Simulation summary

Q: What does PBEsol give for BaCaAu2Bi2 in P-3m1, trigonal?
A: The elastic stiffness constant C44 is 23.16 GPa, the Poisson's ratio ν_H in the Hill approximation is 0.283, the longitudinal wave velocity of the polycrystalline aggregate is 2.856 km s⁻¹, the polycrystalline transverse sound velocity is 1.572 km s⁻¹ and the θ_D^el is 170.9 K.

Q: What does r2SCAN give for ZnCd2HgSe4 in Cm, monoclinic?
A: The hole conductivity effective mass (directional harmonic mean) is 0.222 m₀, the maximum zone-centre vibrational frequency of the computational cell is 194.2 cm⁻¹ and the excess enthalpy over a mechanical mixture of Cm CdHgSe2 and Cm ZnCdSe2 is 6.544 meV/atom.

Q: What does r2SCAN give for CdCo2O3 in P3m1, trigonal (remark: not the ground state)?
A: The formation energy from the elements is -1.06 eV per atom.

Q: What does r2SCAN give for BaAgGa3 in I-4m2, tetragonal (fixed BaMgGa3 cell)?
A: The average nearest-neighbor distance is 2.863 angstrom and the mean Ag-site bond distance (CN = 4) is 2.702 angstrom.

Q: What does HSE06 give for Co4Sb4TeSe3 in R3, rhombohedral?
A: The volume per atom is 18.4 Å3/atom.

Q: What does rev-vdW-DF2 give for YZrLi2 in Fm-3m (remark: without LO-TO splitting)?
A: The maximum zone-center phonon frequency (no LO-TO splitting) is 357 cm⁻¹.

Task: estimate the PET-OMAD-S (machine-learned potential) result for Sr2CuAg in P4/mmm (remark: without LO-TO splitting).
Answer: maximum zone-center phonon frequency (no LO-TO splitting) 130 cm⁻¹

Task: estimate the r2SCAN result for LuScSe2O6F2 in Pm, monoclinic.
Answer: average electron effective mass 2.14 m₀